DFT results

Calculations on SrRhIrGa2 (I-4m2) with r2SCAN yield a DOS at E_F of 0.20 per eV per atom.
Calculations on Au2ScZr (#123) with r2SCAN yield a DOS at E_F of 0.64 per eV per atom.
With r2SCAN, we obtain for BaIrO3 (#63) a DOS at E_F of 0.31 per eV per atom.
With r2SCAN, we obtain for Rh4Ir2Pt3 (C2/m) a DOS at E_F of 1.32 per eV per atom.
With r2SCAN, we obtain for Ag5Se5Sn (#12) a DOS at E_F of 0.40 per eV per atom.
Calculations on Hf2NbTe (#123) with r2SCAN yield a DOS at E_F of 0.64 per eV per atom.
With r2SCAN, we obtain for Sc6PdAs2Se3 (C2/m) a DOS at E_F of 0.52 per eV per atom.
Calculations on Bi2Ge2MgPt7 (#139) with r2SCAN yield a DOS at E_F of 0.43 per eV per atom.